Calculated properties

Calculations on a C atom (bonded to 3 H and N; one of 4 alike) of intact adsorbed SiMe2(NMe2)2 on (0001)-oriented wurtzite-phase ZnO, surface-hydroxylated to 5.6 bridging OH groups/nm² (surface concentration Γ = 0.92 nm⁻²) with r2SCAN ΔSCF on r2SCAN+rVV10 geometries (remark: not checked against measurements; the slab has an unscreened polarization field; a bond of the surface opens) yield a core-level C 1s binding-energy shift (relative to C bonded to 3 H and N in gaseous SiMe2(NMe2)2) of -2.06 eV, an initial-state part of the C 1s shift (relative to C bonded to 3 H and N in gaseous SiMe2(NMe2)2) of -0.65 eV and a final-state (screening) part of the C 1s shift (relative to C bonded to 3 H and N in gaseous SiMe2(NMe2)2) of -1.41 eV.
With r2SCAN ΔSCF on HSE06 geometries, we obtain for a C atom (bonded to 3 Si at 1.78 to 1.79 Å; 3.4 Å from the defect's centre; 1.2 Å into the 4H-SiC from the interface) at interstitial C (charge -1; spin moment 1 μB; 1.2 Å into the amorphous SiO2 from the interface) in a stack of heterostructure of SiO2 on 4H-SiC with (1-100) substrate orientation (remark: atoms' shifts narrowly missed their lab check; one small model of the interface; the mean of any spin-split line) a core-level C 1s binding-energy shift (relative to the mean line inside the 4H-SiC without the defect) of -2.31 eV.
Calculations on a C atom (in C5H5Mg; bonded to H, 2 C and Mg; one of 5 alike) of reacted MgCp2 (split into C5H5Mg (on Cu) and C5H5 (on Cu)) on clean (100) surface of copper (surface concentration Γ = 0.99 nm⁻²) with RPBE ΔSCF on r2SCAN+rVV10 geometries (remark: not checked against measurements; other products may be lower; a charge-transfer final state, so the main line may lie higher) yield a core-level C 1s binding-energy shift (relative to C bonded to H, 2 C and Mg in gaseous MgCp2, after adding the adsorbate-free surface's work function) of -1.05 eV.
With PBEsol ΔSCF on r2SCAN+rVV10 geometries, we obtain for a C atom (bonded to 3 H and C; one of 12 alike) of intact adsorbed Hf(OtBu)4 on bare Mo(110) (coverage 0.65 per nm²) (remark: not checked against measurements) a core-level C 1s binding-energy shift (relative to C bonded to 3 H and C in gaseous Hf(OtBu)4, after adding the adsorbate-free surface's work function) of -0.52 eV.
Calculations on a C atom (in C6H18HfN3; bonded to 3 H and N; C-N 1.46 Å; one of 4 alike) of the adsorbed product of the step Hf(NMe2)3* → Hf(NMe2)2* + NMe2* (earlier: Hf(NMe2)4 dissociates at its bond to NMe2) on bare Ge(100) p(2×2) surface with tilted dimers (surface concentration Γ = 0.78 nm⁻²) with PBEsol ΔSCF on r2SCAN+rVV10 geometries (remark: not checked against measurements; the product may have lower forms) yield a core-level C 1s binding-energy shift (relative to C bonded to 3 H and N in gaseous Hf(NMe2)4, a mean over 8 such atoms) of 0.27 eV.
Calculations on a C atom (bonded to 2 H, O and C; one of 3 alike) of intact adsorbed (3-aminopropyl)triethoxysilane on clean (0001) surface of ruthenium (surface concentration Γ = 0.63 nm⁻²) with r2SCAN ΔSCF on r2SCAN+rVV10 geometries (remark: not checked against measurements) yield a core-level C 1s binding-energy shift (relative to C bonded to 2 H, O and C in gaseous APTES, after adding the adsorbate-free surface's work function) of -0.19 eV, an initial-state part of the C 1s shift (relative to C bonded to 2 H, O and C in gaseous APTES, after adding the adsorbate-free surface's work function) of 2.16 eV and a final-state (screening) part of the C 1s shift (relative to C bonded to 2 H, O and C in gaseous APTES, after adding the adsorbate-free surface's work function) of -2.35 eV.
Calculations on a C atom (in CO; bonded to O, and to Al of the surface) of the adsorbed product of the step CCTBA → CO* + C11H10Co2O5* (CCTBA dissociates at its Co-C bond) on bare (0001) surface of α-Al2O3 (surface concentration Γ = 0.73 nm⁻²) with HSE06 ΔSCF on r2SCAN+rVV10 geometries (remark: not checked against measurements; the product may have lower forms; less sure, as electrons probably drifted into a level that the hole pulls down; functionals disagree widely) yield a core-level C 1s binding-energy shift (relative to C bonded to O and Co in gaseous CCTBA, a mean over 6 such atoms) of 0.69 eV.
Calculations on a C atom (bonded to 3 H and Al, and to Si of the surface) of intact adsorbed AlMe2(OiPr) on bare β-Si3N4 (0001) surface (surface concentration Γ = 0.67 nm⁻²) with HSE06 ΔSCF on r2SCAN+rVV10 geometries (remark: not checked against measurements; the surface is metastable, as it has a lower form; at best metastable, as a reacted form is lower) yield a core-level C 1s binding-energy shift (relative to C bonded to 3 H and Al in gaseous AlMe2(OiPr)) of 1.61 eV.
Calculations on a C atom (in C8H20N2Si; bonded to 3 H and C; one of 4 alike) of reacted SiH2(NEt2)2 (split into C8H20N2Si (on Ir) and 2 × H (on Ir)) on clean (111) surface of iridium (surface concentration Γ = 0.63 nm⁻²) with PBEsol ΔSCF on r2SCAN+rVV10 geometries (remark: not checked against measurements; other products may be lower; a charge-transfer final state, so the main line may lie higher) yield a core-level C 1s binding-energy shift (relative to C bonded to 3 H and C in gaseous SiH2(NEt2)2, after adding the adsorbate-free surface's work function) of 0.16 eV.
With r2SCAN ΔSCF on r2SCAN+rVV10 geometries, we obtain for a C atom (bonded to O, and to Zr of the surface) of intact adsorbed CO on bare monoclinic ZrO2(-111) (coverage 0.75 per nm²) (remark: not checked against measurements; less sure, as electrons probably drifted into a level that the hole pulls down) a core-level C 1s binding-energy shift (relative to C bonded to O in gaseous CO) of -2.60 eV and a final-state (screening) part of the C 1s shift (relative to C bonded to O in gaseous CO) of -3.57 eV.
With PBEsol ΔSCF on r2SCAN+rVV10 geometries, we obtain for a C atom (in C6H18HfN3; bonded to 3 H and N; one of 6 alike) of the adsorbed product of the step O-H* + Hf(NMe2)4 → O-Hf(NMe2)3* + HNMe2 on amorphous HfO2 with a surface OH density of 6.7 nm⁻² (surface concentration Γ = 0.84 nm⁻²) (remark: not checked against measurements; one small patch, and a learned potential made the glass; the product may have lower forms) a core-level C 1s binding-energy shift (relative to C bonded to 3 H and N in gaseous Hf(NMe2)4, a mean over 8 such atoms) of -0.73 eV.
With PBEsol ΔSCF on r2SCAN+rVV10 geometries, we obtain for a C atom (in C4H11N; bonded to 3 C and N) of reacted tBuNH2 (bonded to the surface, from which Cl came loose) on Cl-terminated Si(100)-(2×1) (one Cl per dimer atom) (surface concentration Γ = 0.85 nm⁻²) (remark: not checked against measurements; other products may be lower) a core-level C 1s binding-energy shift (relative to C bonded to N and 3 C in gaseous tBuNH2) of 0.45 eV.
With RPBE ΔSCF on r2SCAN+rVV10 geometries, we obtain for a C atom (in CH3; bonded to 3 H, and to 3 Co of the surface) of the adsorbed product of the step GaMe3 → GaMe2* + Me* on clean (0001) surface of cobalt (surface concentration Γ = 1.19 nm⁻²) (remark: not checked against measurements; the product may have lower forms) a core-level C 1s binding-energy shift (relative to C bonded to 3 H and Ga in gaseous GaMe3, after adding the adsorbate-free surface's work function) of -0.89 eV.
With r2SCAN ΔSCF on r2SCAN+rVV10 geometries, we obtain for a C atom (bonded to H, 2 C and Pt; one of 3 alike) of intact adsorbed Pt(MeCp)Me3 on Si-terminated bare CoSi2(111) surface (outermost trilayer Si-Co-Si) (surface concentration Γ = 0.91 nm⁻²) (remark: not checked against measurements) a core-level C 1s binding-energy shift (relative to C bonded to H, 2 C and Pt in gaseous Pt(MeCp)Me3, a mean over 3 such atoms, after adding the adsorbate-free surface's work function) of -0.17 eV, an initial-state part of the C 1s shift (relative to C bonded to H, 2 C and Pt in gaseous Pt(MeCp)Me3, a mean over 3 such atoms, after adding the adsorbate-free surface's work function) of 1.89 eV and a final-state (screening) part of the C 1s shift (relative to C bonded to H, 2 C and Pt in gaseous Pt(MeCp)Me3, a mean over 3 such atoms, after adding the adsorbate-free surface's work function) of -2.06 eV.
With r2SCAN ΔSCF on r2SCAN+rVV10 geometries, we obtain for a C atom (bonded to H, 2 C and Hf; one of 10 alike) of intact adsorbed HfCp2Me2 on dried amorphous SiO2, with strained, exposed Si and 1.4 free OH per nm² (coverage 0.69 per nm²) (remark: not checked against measurements; one small patch, and a learned potential made the glass; the surface is metastable, as it has a lower form; partly dissociated, with a bond stretched by over 18%; at best metastable, as a reacted form is lower) a core-level C 1s binding-energy shift (relative to C bonded to H, 2 C and Hf in gaseous HfCp2Me2) of 1.31 eV, an initial-state part of the C 1s shift (relative to C bonded to H, 2 C and Hf in gaseous HfCp2Me2) of 1.92 eV and a final-state (screening) part of the C 1s shift (relative to C bonded to H, 2 C and Hf in gaseous HfCp2Me2) of -0.61 eV.
With PBEsol ΔSCF on r2SCAN+rVV10 geometries, we obtain for a C atom (in C6H18HfN3; bonded to 3 H and N; one of 6 alike) of the adsorbed product of the step O-H* + Hf(NMe2)4 → O-Hf(NMe2)3* + HNMe2 on Si0.5Ge0.5(100) with OH and H coadsorbed at the Si and Ge sites, respectively, of every dimer, on alternate sides of the row (surface concentration Γ = 0.82 nm⁻²) (remark: not checked against measurements; one random arrangement of the alloy; the product may have lower forms) a core-level C 1s binding-energy shift (relative to C bonded to 3 H and N in gaseous Hf(NMe2)4, a mean over 8 such atoms) of -0.60 eV.
Calculations on Ga on Si's site next to Ti on Si's site in 4H-SiC [P63mc] (4H polytype, charge -1, on the Si site with 4 C at 1.89 to 1.90 Å and the Si site with 4 C at 1.88 to 1.89 Å, atom: C with 2 Si at 1.83 Å, 1 Ti at 1.97 Å and 1 Ga at 2.01 Å, 2.0 Å from the defect) with PBEsol ΔSCF on r2SCAN geometries (remark: such values missed their lab check) yield a core-level C 1s binding-energy shift (relative to the same site in the perfect crystal) of -1.17 eV and a core-level C 1s binding-energy shift (relative to the mean over C's sites in the perfect crystal) of -1.15 eV.
Calculations on a C atom (in C7H12NOZr; bonded to H, 2 C and Zr; one of 5 alike) of the adsorbed product of the step O-Zr(C5H5)(NMe2)2* + H2O → O-Zr(C5H5)(NMe2)(OH)* + HNMe2 (earlier: ZrCp(NMe2)3 binds at O-H and loses NMe2 as HNMe2) on amorphous Ta2O5 with 4.7 OH per nm² (coverage 0.79 per nm²) with r2SCAN ΔSCF on r2SCAN+rVV10 geometries (remark: not checked against measurements; one small patch, and a learned potential made the glass; the surface is metastable, as it has a lower form; the product may have lower forms) yield a core-level C 1s binding-energy shift (relative to C bonded to H, 2 C and Zr in gaseous ZrCp(NMe2)3) of -0.08 eV, an initial-state part of the C 1s shift (relative to C bonded to H, 2 C and Zr in gaseous ZrCp(NMe2)3) of 0.58 eV and a final-state (screening) part of the C 1s shift (relative to C bonded to H, 2 C and Zr in gaseous ZrCp(NMe2)3) of -0.66 eV.
With PBEsol ΔSCF on r2SCAN+rVV10 geometries, we obtain for a C atom (in C6H16N2Zr; bonded to 2 H, N and C; one of 2 alike) of the adsorbed product of the step O-H* + O-Zr(NEtMe)3* → (O)2Zr(NEtMe)2* + HNEtMe (earlier: Zr(NEtMe)4 binds at O-H and loses NEtMe as HNEtMe) on amorphous InGaZnO4 with a surface OH density of 6.9 nm⁻² (surface concentration Γ = 0.86 nm⁻²) (remark: not checked against measurements; one small patch, and a learned potential made the glass; the surface is metastable, as it has a lower form; the product may have lower forms) a core-level C 1s binding-energy shift (relative to C bonded to 2 H, N and C in gaseous Zr(NEtMe)4) of -0.57 eV.
With PBEsol ΔSCF on r2SCAN+rVV10 geometries, we obtain for a C atom (bonded to 2 H, C and S) of intact adsorbed EtSH on clean GaN(10-10) (surface concentration Γ = 1.01 nm⁻²) (remark: not checked against measurements; at best metastable, as a reacted form is lower) a core-level C 1s binding-energy shift (relative to C bonded to 2 H, C and S in gaseous EtSH) of -0.54 eV.
With PBEsol ΔSCF on r2SCAN+rVV10 geometries, we obtain for a C atom (in C12H10Co2O6; bonded to H, 2 C and 2 Co) of reacted dicobalt hexacarbonyl tert-butylacetylene (rearranged) on clean AlN(10-10) (surface concentration Γ = 0.59 nm⁻²) (remark: not checked against measurements; other products may be lower; less sure, as electrons probably drifted into a level that the hole pulls down) a core-level C 1s binding-energy shift (relative to C bonded to H, C and 2 Co in gaseous CCTBA) of 0.02 eV.
With RPBE ΔSCF on r2SCAN+rVV10 geometries, we obtain for a C atom (bonded to O and 2 C, and to 2 Ta of the surface) of intact adsorbed acetylacetone (enol) on bare Ta(110) (coverage 0.81 per nm²) (remark: not checked against measurements) a core-level C 1s binding-energy shift (relative to C bonded to O and 2 C in gaseous Hacac, 1.25, 1.43 and 1.50 Å from its heavy neighbours, after adding the adsorbate-free surface's work function) of -2.20 eV.
Calculations on a C atom (bonded to 2 H, O and C) of intact adsorbed EtOH on hydroxylated anatase TiO2(001), with 4.7 terminal OH per nm² (coverage 0.78 per nm²) with PBEsol ΔSCF on r2SCAN+rVV10 geometries (remark: not checked against measurements; the real surface's full reconstruction is left out) yield a core-level C 1s binding-energy shift (relative to C bonded to 2 H, O and C in gaseous EtOH) of -0.13 eV.
With PBEsol ΔSCF on r2SCAN+rVV10 geometries, we obtain for a C atom (bonded to 3 H and N; one of 2 alike) of intact adsorbed SiMe3(NMe2) on bare β-Ga2O3 (010) surface (surface concentration Γ = 0.73 nm⁻²) (remark: not checked against measurements; the surface is metastable, as it has a lower form) a core-level C 1s binding-energy shift (relative to C bonded to 3 H and N in gaseous SiMe3(NMe2)) of 0.39 eV.